DFT results

formula; space group; system; theory; result; expt.
wurtzite CuCl; P63mc; (0001) in-plane biaxial strain of +1.5%; PBEsol; "length of lattice vector a 3.775 Å; lattice parameter c 6.092 Å; calculated density 4.373 g/cm3; average nearest-neighbor distance ⟨d_NN⟩ 2.297 Å; d_min(Cl–first shell) 2.297 Å; distance from Cl to its farthest first-shell neighbor 2.305 Å"; "unstrained CuCl (wurtzite, P63mc): a = 3.91, c = 6.42 Å (298 K); unstrained CuCl (zincblende, F-43m): density = 4.136 g/cm³"
L12 AuCu3; Pm-3m; at 4 GPa; PBEsol; "length of lattice vector a 3.688 Å; calculated density 12.83 g/cm3; average nearest-neighbor distance ⟨d_NN⟩ 2.608 Å; d_min(Cu–first shell) 2.608 Å; distance from Cu to its farthest first-shell neighbor 2.608 Å; volumetric strain -2.188 %"; AuCu3 (L1_2, Pm-3m) at ambient pressure: a = 3.747 Å